DFT results

DFT-HSE06 predicts that As1 Cs2 K1 in P63/mmc has a computed Eg (direct) of 0.87 eV.